DFT results

## Ta2PdSi2 (Immm)
mBEEF results
N(E) within ~0.2 eV of E_F: 0.262 states/eV per atom

## Sn2Au2Ba (P2_1/m)
HSE results
remark: doubtful
N(E) within ~0.2 eV of E_F: 0.426 states/eV per atom

## Ti3Ni3GeSi2 (P-62m), on the lattice of Ti3Pd3GeSi2
optB86b-vdW results
N(E) within ~0.2 eV of E_F: 0.668 states/eV per atom

## Cu3SeF2 (Immm)
r²SCAN results
N(E) within ~0.2 eV of E_F: 0.260 states/eV per atom

## AlB4N4P (R3m), +2.4% shear strain between [11-20] and [1-100]
rev-vdW-DF2 results
N(E) within ~0.2 eV of E_F: 0.026 states/eV per atom

## Ti3Si5 (P-62m)
vdW-DF-C09 results
N(E) within ~0.2 eV of E_F: 0.539 states/eV per atom

## Ga3SbNAs3 (Amm2)
r²SCAN+SOC results
N(E) within ~0.2 eV of E_F: 0.328 states/eV per atom

## TiPtNiZn (I-4m2), -0.75% uniaxial strain along [100]
r²SCAN results
remark: doubtful: the average over energy may be far from the value at the Fermi level itself, and can even change the other way
N(E) within ~0.2 eV of E_F: 0.442 states/eV per atom

## AlZr3C (Pm-3m)
rev-vdW-DF2 results
N(E) within ~0.2 eV of E_F: 0.469 states/eV per atom

## Ag3Pd5 (Cmmm)
LDA (VWN) results
N(E) within ~0.2 eV of E_F: 0.859 states/eV per atom

## LuHCl (R-3m)
r²SCAN+D3(BJ) results
N(E) within ~0.2 eV of E_F: 0.137 states/eV per atom

## CuAl (P6/mmm), -2.4% uniaxial strain along [1-100]
GGA-PBEsol results
N(E) within ~0.2 eV of E_F: 0.301 states/eV per atom
energy difference ΔE with respect to the unstrained lattice: 3.281 meV per atom
applied uniaxial stress (σ > 0 for tension): -3.268 GPa